A surface Mo atom (bonded to O and 10 Mo, and to O of the adsorbate; 1.1 Å below the adsorbate-free surface's top heavy atom) beside intact adsorbed acetone on Mo(110) with one threefold-site O atom per two top-layer Mo atoms (2×1 periodicity) (areal coverage of 0.89 per square nanometer) was studied in r2SCAN+rVV10, where its bond length Mo-O equals 2.06 Å, its shortest bond length Mo-Mo equals 2.62 Å, its longest bond length Mo-Mo equals 3.18 Å and its bond length Mo-O (to the adsorbate) equals 2.19 Å.